First-principles data

HSE12s gives monoclinic Pt3Co7Fe2 in #8 (-3% biaxial strain in the (001) plane, other dimensions held) (remark: doubtful: the run may have ended in a false, metastable or unconverged electronic or spin state) a net magnetization of 1.8 Bohr magnetons per atom. LAK gives hexagonal Co2Ir3Mo in #187 (on the lattice of MoCu3Co2) a net magnetization of 0.8 Bohr magnetons per atom. HSE06+D3(BJ) gives orthorhombic ordered VW0.5Mo0.5S4 in #44 a net magnetization of 0.2 Bohr magnetons per atom. LDA predicts that rhombohedral Mn3NbHf2 in #166 has a net magnetization of 0.3 Bohr magnetons per atom. r2SCAN gives orthorhombic NiPd6Co2 in #69 (+0.75% biaxial strain in the (001) plane) a net magnetization of 0.8 Bohr magnetons per atom. r2SCAN predicts that tetragonal InFe2Ti in #123 (remark: doubtful: it relaxed to a cell whose proportions differ from the given one's by over 8%) has a net magnetization of 0.9 Bohr magnetons per atom. HISS predicts that Na2UO3 in C2/m has a net magnetization of 0.3 Bohr magnetons per atom. OFR2 gives monoclinic Ni4Co3Hf2 in #12 (-2.4% biaxial strain in the (010) plane) a net magnetization of 0.4 Bohr magnetons per atom. BLYP predicts that cubic ZnCoPtTa in #216 (remark: not the ground state) has a net magnetization of 0.3 Bohr magnetons per atom. LDA (VWN) predicts that orthorhombic Ni3Co3NbTa in #38 has a net magnetization of 0.0 Bohr magnetons per atom. MN15-L predicts that Mo2MnS2Se4 in P3m1 (remark: not the ground state) has a net magnetization of 0.3 Bohr magnetons per atom. PBEsol gives NaMnAsO4 in I-4 (spins up-up-down) a net magnetization of 0.2 Bohr magnetons per atom. r2SCAN gives trigonal Co2MnHf3 in #164 a net magnetization of 0.2 Bohr magnetons per atom. HSEsol predicts that rhombohedral Co4Ir3 in #160 (+2% uniaxial strain along [1-100], other dimensions held) has a net magnetization of 1.2 Bohr magnetons per atom. PBEsol predicts that monoclinic ordered Cu2NiSi0.5Ge0.5O5 in #8 (+0.75% uniaxial strain along [001]) (remark: doubtful: two programs disagree under PBEsol) has a net magnetization of 0.2 Bohr magnetons per atom. LDA gives tetragonal CuCoTi2 in #123 (on the lattice of Ti2CoAu) a net magnetization of 0.1 Bohr magnetons per atom.